Q: What does HSE06-D3(BJ)//r2SCAN+rVV10 give for the etch step SF6(g) → 2 F (each on 2 Sr) + SF4 (on 1 Sr), where the SF4 is held only through its F, with no bond from its S to the surface (SF6 breaking its S-F bond) on adsorbate-free, SrO-terminated (001) slab of tetragonal SrTiO3 (cell area 1.21 nm²) (remark: not checked against measurements)?
A: The adsorption energy of the reactant in the initial state, negative when bound is -0.30 eV and the energy of the product relative to the separated reactants is 0.19 eV.